LAK predicts that RuSb (#62) (r2SCAN-optimized geometry with lattice parameters b < a < c) has a G/A (ballistic) across (001) of 0.537 ×10¹⁵ S/m², a G/A (ballistic) across (100) of 0.530 ×10¹⁵ S/m², a G/A (ballistic) across (010) of 0.679 ×10¹⁵ S/m², a G/A (ballistic) across (110) of 0.672 ×10¹⁵ S/m², a G/A (ballistic) across (101) of 0.505 ×10¹⁵ S/m² and a G/A (ballistic) across (011) of 0.688 ×10¹⁵ S/m². HSE06 ΔSCF gives an O atom (bonded to 1 Si at 1.71 Å and 2 Hf at 2.10 to 2.12 Å; 2.1 Å from the defect's centre; 0.5 Å into the monoclinic HfO2 from the interface) at an O vacancy (charge +2; 2.6 Å into the monoclinic HfO2 from the interface) in a stack of (001)-oriented monoclinic HfO2 on amorphous SiO2 (remark: atoms' shifts narrowly missed their lab check; one small model of the interface) a ΔEB(O 1s) relative to the average inside defect-free monoclinic HfO2 of 1.84 eV. ωB97M-V//ωB97X-D3(BJ) gives the appearance of Cl⁺ from gaseous TiCl3(NH2) under electron impact (co-products: TiCl2(NH2) + 2 e⁻) (remark: not checked against measurements) a 0 K thermochemical limit for the reaction of 16.78 eV. DFT-HSE06 gives a Ga dangling bond (backed by three N) with Si in place of the Ga near the interface of Al2O3 on Al0.25Ga0.75N(0001) (0.8 Å into the Al0.25Ga0.75N from interface 1, the Ga face, (0001), of Al0.25Ga0.75N against Al2O3) (remark: one site in one model; the defect moves or rebonds away from this site; its depth differs with its charge; a hybrid's energy for a metal is a doubtful reference; not checked against measurements) a passivation reaction energy (negative if exothermic) exchanging atoms with Si and α-Ga (Fermi level at mid-gap of Al0.25Ga0.75N) of -0.35 eV. HSE06-D3(BJ)//r2SCAN+rVV10 gives the reaction AlI2* + F* → Al vacancy + AlFI2(g) at a top Al atom (originally bonded to 3 F and 3 O) on fluorinated α-Al2O3(0001), with 10.2 F per nm² (in a rebuilt form of the surface, 1.37 nm² cell) (remark: not checked against measurements; a state may be metastable; the starting site has a lower form; the surface has many rebuilt forms, and lower ones may exist) an energy change on desorption of the etch product of 4.87 eV. r2SCAN molecular dynamics gives one impact of a neutral 50 eV Ar atom on Si(100)-2×1 fully covered by Cl-Si-Si-Cl dimers (incident along the normal, on a line that passes 0.51 Å from Cl 1.9 Å above the top and 0.27 Å from Si at the top, slab at 0 K, depths below the host's highest atom, negative above it) (remark: one trajectory, not a mean) a slab kinetic energy at 0.8 fs of 0.00 eV, a slab kinetic energy at 5 fs of 0.00 eV, a slab kinetic energy at 9.2 fs of 0.01 eV, a slab kinetic energy at 13.5 fs of 0.35 eV, a slab kinetic energy at 18.7 fs of 8.32 eV and a slab kinetic energy at 27.9 fs of 35.20 eV. r2SCAN + Landauer transport predicts that the MnP-type PtSi(010)–Cl–MnP-type PtSi(010) junction with 7.5 Cl atoms per nm² (sequence from the lowest layer up, close-packed atomic rows parallel to each other) (remark: this method missed its lab check on sharp joins of pure metals; an idealized interface; a lower structure may exist) has an area-specific resistance of 12.1 fΩ m², a mean electron reflectance of 83.9 % and an area-normalised Landauer conductance, G/A of 0.06932 ×10¹⁵ S/m². optB88-vdW//rev-vdW-DF2 gives the reaction cyclo[C(C(C)(CH2))CCC(CH3)(O)CHCH]* + O* → cyclo[C(C(C)(CH))CCC(CH3)(O)CHCH]* + OH* on Ru(10-11) (remark: not checked against measurements) a reaction energy with each species adsorbed separately of 0.73 eV. r2SCAN+rVV10 predicts that an isolated slab with 5 metal-atom layers built from bulk P21/c Hf0.5Zr0.5O2 in the (-101) orientation (Hf and Zr alternating from plane to plane, clean and uncapped) (remark: not checked against measurements) has an average bond length d_avg of O coordinated to 2 metal atoms at the surface with lower E_vac of 2.02 Å, a Bader charge averaged over O sites bound to 2 cations on the face of lower vacuum level of -1.27 e, an average bond length d_avg of O coordinated to 3 metal atoms at the surface with lower E_vac of 2.12 Å and a Bader charge averaged over O sites bound to 3 cations on the face of lower vacuum level of -1.30 e. DFT-r2SCAN gives a nitrogen–hydrogen defect pair (N(O)–H(i)) in monoclinic HfO2 (at the O site with 4 Hf neighbors (average distance 2.20 Å), spin moment 1 μB in the -1 charge state and 0 μB in the -2 charge state, with the -1 charge state in a metastable structure) (remark: one charge is never the lowest (negative U); the pair isn't bound at some charges; the host also self-traps holes; such values missed their lab check) a full width at half maximum of the emission band at 0 K for hole capture at charge -2 of 0.50 eV. transition-state theory on r2SCAN+rVV10 (no better than guessing on published processes) gives the initial uptake of Hf(NO3)4 with no inhibitor on TiN(111) with a full O layer on the sites of the next N layer and one third of the O terminated by H, versus amorphous SiO2 (4.1 OH/nm²) (precursor partial pressure 10 Pa) (remark: this method missed its lab check on sticking probabilities; first steps on ideal surfaces, not a film's selectivity; one patch of a glass that a learned potential made; the limits are for a further step that takes 1 s or no time; the slab has a lower form; this approach missed its lab check on selectivity; uptake on oxidised TiN is rough) a lower bound of log10 of the oxidized-TiN-to-SiO2 uptake-rate ratio at 150 °C of 0.0, a lower bound of log10 of the oxidized-TiN-to-SiO2 uptake-rate ratio at 250 °C of 1.6, a log10(rox-TiN/r_SiO2) upper bound (150 °C) of 1.8 and a log10(rox-TiN/r_SiO2) upper bound (250 °C) of 2.6. rev-vdW-DF2 gives the surface reaction CH2NCH2_ads → CH2NCH_ads + H_ads on tetragonal MoSi2(110) terminated by both Mo and Si atoms a breaking C-H bond distance at the TS of 1.73 Å, an imaginary frequency of the transition state (magnitude, rigid slab) of 846 cm-1, a net Bader charge of the adsorbate at the transition state of -1.82 e and a ΔE_ZPE‡ for the forward reaction of -0.14 eV. ωB97M-V//ωB97X-D3(BJ) predicts that the gas-phase ion-pair formation e⁻ + TaCl4(O2CH) → TaCl3(O2CH)⁺ + Cl⁻ + e⁻ (remark: not checked against measurements) has a 0 K thermochemical limit for the reaction of 7.29 eV. PBEsol on r2SCAN geometries predicts that phosphorus on an osmium site at an I2-type (0001) stacking fault in Os (#194) (remark: not checked against measurements; the reference site may not be converged; a lower structure may be missing) has a segregation energy at the site closest to the fault plane (negative = bound) of -0.516 eV. DFT-r2SCAN predicts that oxygen vacancy in TaN(001)/a-Al2O3/TaN(001) stack with 4.8 extra O atoms per nm² (2.0 Å from the terminating plane of the electrode at interface 2, local bonding 1 Al + 1 Ta, density per area 8.0×10¹³ cm⁻²) (remark: one site in one model; only metastable here; includes a wider rearrangement of the stack; only its sign was checked against measurements) has an electron Schottky barrier shift (positive if the effective work function rises) of 0.03 eV. ωB97M-V//r2SCAN+rVV10 gives the ligand transfer F* + HI → I* + HF, which hands I to a top Zr atom (originally bonded to 6 F) on β-ZrF4(100) (1.54 nm² cell) (remark: r2SCAN+rVV10 missed its lab check on barriers; a lower path may exist) an activation energy from the adsorbed state of 0.86 eV, a transition-state energy relative to the separated reactants of 0.26 eV, a backward barrier from the adsorbed product state of 0.32 eV and a maximum energy climb along the path through desorption, from any state to a later one of 1.02 eV. DFT-HSE06 predicts that Ir on C's site in C (Fd-3m) (in its lowest form at each charge) has a (0/-1) defect level above the top of the valence band of 4.32 eV, a ∂(ε(0/-1) − E_VBM)/∂P of 3 meV/GPa and a linear pressure coefficient of E_CBM − ε(0/-1) of 3 meV/GPa. DFT-r2SCAN gives an O atom (bonded to 2 In and 1 Ga; to 2 In and 2 Ga without the defect; 2.96 Å from the defect) at interstitial H (charge +1; as a hydroxyl; nearest metals In at 2.4 Å, In at 2.6 Å, Ga at 2.7 Å, In at 3.1 Å and In at 3.3 Å) in amorphous indium gallium zinc oxide with an atomic ratio of In:Ga:Zn = 2:2:1 (remark: such values missed their lab check; a learned potential made the glass; includes a lasting rearrangement of the glass) a ¹⁷O quadrupole coupling C_Q (eQV_zz/h) of -4.39 MHz and an asymmetry parameter η of the electric field gradient tensor of 0.78. transition-state theory on r2SCAN+rVV10 gives the reaction CHO2* + H2O → HCOOH + OH* at a full inhibitor layer of HCOOH (bound by HCOOH + NH2* → CHO2* + NH3; 4.3 per nm²) on amorphous Si3N4 with 4.3×10¹⁴ cm⁻² NH2 and 4.3×10¹⁴ cm⁻² NH (10 Pa gas pressure, 1.16 nm² cell) (remark: this method missed its lab check on layers' densities and losses; its edge-sharing tetrahedra may be unusually reactive; one patch of a glass that a learned potential made; the loss may only thin the layer; the slab has a lower form) a log10(r_net / s⁻¹) per site at 150 °C, competing reactions neglected of -2.8, a log10(r_net / s⁻¹) per site at 250 °C, competing reactions neglected of -2.3, a log10(r_net / s⁻¹) per site at 350 °C, competing reactions neglected of -1.9 and a log10(r_net / s⁻¹) per site at 450 °C, competing reactions neglected of -1.7. ωB97M-V/C-PCM//B3LYP-D4 gives Si nitride Si-N scission by HF (Si(NHSiH3)F2-NHSiH3 cluster, aqueous phase) (3 extra explicit H2O, [etchant] = 1 M, associative pathway) (remark: this method missed its lab check) a ΔGRC relative to isolated reactants (T = 25 °C) of 35.7 kJ/mol, a Gibbs free energy of the first transition state (Si-F bond formation and 2 H transfers) relative to the separated reactants at 25 °C of 48.0 kJ/mol, a relative free energy ΔG of the adduct IM1 at 25 °C (separated reactants taken as zero) of 29.1 kJ/mol, a free energy of intermediate 2 (an adduct) with respect to the isolated reactants at 25 °C of -11.5 kJ/mol and a ΔGPC relative to isolated reactants (T = 25 °C) of -39.4 kJ/mol. r2SCAN+rVV10 predicts that the reaction As2(g) → As2* (adsorption of a growth species) on (2 × 2) reconstruction of H-covered GaP(001) (one H on each dimer, 1.18 nm² cell) (remark: not checked against measurements) has an adsorption energy (negative if bound) of -0.65 eV. DFT-r2SCAN gives an Cu atom inserted into amorphous GeSe2 (charge +1, Fermi level at the gap centre, ⟨lowest-energy site⟩ averaged over the simulation cells) (remark: not checked against measurements; a learned potential made the glass; the guest binds to a flaw of the glass in some cells; the glass settled further in some cells) a dissolution energy relative to bulk Cu of 0.10 eV and a solution energy relative to an isolated Cu atom of -3.79 eV. r2SCAN+rVV10 gives the reaction Hf(NMe2)4 → C8H23HfN4* + H* (by C-H scission; Hf(NMe2)4 = tetrakis(dimethylamido)hafnium) at a full inhibitor layer of ethanol (bound by EtOH → C2H5O* + ½ H2; 6.7 per nm²) on bare W(110) (1.48 nm² cell) (remark: not checked against measurements; a product has no bond to the surface, and might desorb; the inhibitors move aside, over an unknown barrier) a reaction energy before product desorption, relative to the separated reactants of 0.33 eV. ωB97M-V//r2SCAN+rVV10 predicts that tetrakis(dimethylamido)hafnium adsorbed on a full inhibitor layer of methanesulfonic acid (bound by MeSO3H + OH* → CH3SO3* + H2O; 3.4 per nm²), less one molecule per cell, on amorphous SiO2 with 4.1×10¹⁴ OH/cm² (1.45 nm² surface unit cell) (remark: not checked against measurements; one patch of a glass that a learned potential made; the slab has a lower form) has an adsorption energy for molecular (undissociated) adsorption, negative if favorable of -0.93 eV. PBE0-D3(BJ)//ωB97X-D3(BJ) gives the gas-phase ion-pair formation e⁻ + ZnMe(NSi2H6) → Zn(NSi2H6)⁻ + CH3⁺ + e⁻ (remark: not checked against measurements) a 0 K thermochemical limit for the reaction of 11.10 eV. B2GP-PLYP-D3(BJ)//ωB97X-D3(BJ) predicts that the gas-phase reaction e + LuI → Lu⁺ + I + 2e (remark: not checked against measurements; includes a large, rough spin-orbit shift) has a 0 K thermochemical limit for the reaction of 9.37 eV. r2SCAN on HSE06 geometries gives a boron–fluorine defect pair (BC–FC) in 4H-SiC (#186) (4H polytype, charge +1, spin 1/2, on the quasi-cubic site of C and the quasi-cubic site of C, about C1 symmetry, nucleus: B with 4 Si at 1.87 to 1.96 Å, part of the defect, 4.9 Å from the atom with the most spin) (remark: this charge is never the stable one; in a test radical the isotropic part was over 25% off the all-electron value) an isotropic hyperfine parameter a for ¹¹B of -0.53 MHz and an axial part b of the boron-11 hyperfine tensor (where A∥ = a + 2b) of 1.37 MHz. ωB97M-V//ωB97X-D3(BJ) gives the gas-phase dissociative electron attachment e⁻ + EtCpH → C7H9⁻ (SMILES C[CH]C1=CC=CC1) + H (parent molecule: 1-ethylcyclopentadiene) (remark: not checked against measurements) a 0 K thermochemical limit for the reaction of 2.86 eV. scalar-relativistic CCSD(T) predicts that a two-atom system of uncharged Sc and Tl in free space (lowest-energy state found, with respect to the isolated atoms) (remark: not checked against measurements; lacks spin-orbit coupling, which matters here) has a two-body interaction energy at 1.1 Å separation of 122.7 eV, a two-body interaction energy at 1.2 Å separation of 83.42 eV, a two-body interaction energy at 1.3 Å separation of 57.31 eV, a two-body interaction energy at 1.4 Å separation of 39.65 eV, a two-body interaction energy at 1.5 Å separation of 27.61 eV and a two-body interaction energy at 1.6 Å separation of 19.25 eV. ωB97M-V/SMD//B3LYP-D4 with 12 explicit outer waters predicts that the aqueous equilibrium [MoOCl(OH)2(H2O)2] ⇌ [MoOCl(OH)3(H2O)]⁻ + H⁺ (remark: this method missed its lab check; the method's mean absolute error on like measurements is 1.6 log units) has a pKa (25 °C) of 4.1 and a ΔrG° at 25 °C of 23.4 kJ/mol. RPBE predicts that diffusion of the interstitial O in bulk CsCl-type IrAl (remark: not checked against measurements) has a migration energy barrier of 0.25 eV. RPBE predicts that an adsorbed titanium atom on the Al-terminated (101) facet of Al3Ti in the D0_22 phase (non-reconstructed surface, lowest-γ termination) (remark: not checked against measurements; its lowest form is Ti on Al's site plus Al adatom; uses lower magnetic states in which it wasn't relaxed) has an effective energy of formation at 300 °C with respect to the bulk stoichiometric crystal of 1.31 eV.